Simulation summary

orthorhombic Cu2AsSe2S (Cmc2_1), (010)-oriented surface, 3.7 Å film | HSE06 | workfunction: 5.9 eV
MoMn2Al (P4/mmm), (110) surface, 6.2 Å film | vdW-DF-C09 (remark: doubtful: it includes the strain energy of another functional's geometry) | surface energy per unit area: 2.9 J m⁻²
orthorhombic CsBeF3 (P2_12_12_1), (001)-oriented surface, 12.9 Å film | r2SCAN-L | computed energy band gap: 6.7 eV
TiMoB4 (P6/mmm), neutral B vacancy, 24-atom cell | PBEsol | electronic DOS in a window of about ±0.4 eV centered on the Fermi energy: 0.303 states/eV per atom
rhombohedral Cd2Zn2S3Te (R3m), (11-20)-oriented surface, 6.1 Å film | N12-SX | EA: 3.3 eV
lizardite-1T (Mg3H4Si2O9), two-dimensional (2D) nanosheet, 2 layers | LDA (remark: doubtful) | VBM depth below vacuum: 1.3 eV
CsLaTe2 (R-3m) | PBEsol | incompressibility: 27 GPa
rock-salt MnN | HSE06 (remark: not the ground state) | electronic DOS in a window of about ±0.4 eV centered on the Fermi energy: 0.243 states/eV per atom | spin polarization P close to the Fermi level: 84.50 % | largest local spin magnetic moment μ_spin: 3.869 μ_B [experiment: MnN (θ, tetragonally distorted rocksalt, I4/mmm): ordered moment 3.3 μB (for Mn, 298 K, neutron powder diffraction)]